First-principles data

When EuMg5 (Cmmm) is calculated with PBEsol (remark: not the ground state), the magnetic moment is 1.20 μB per atom.

We ran PBEsol on L12 FePt3 (Pm-3m) (-0.8% biaxial strain in the (001) plane) (remark: not the ground state) and found that its mean in-plane stress, positive in tension is -2.763 GPa.

When orthorhombic titanium chromium carbide Ti3CrC4 (Cmmm) is calculated with OFR2, the magnetic moment is 0.21 μB per atom.

When cubic Cr-Ni compound Cr3Ni (Pm-3n) is calculated with PET-OMat-S (machine-learned potential), the bulk modulus is 215 GPa.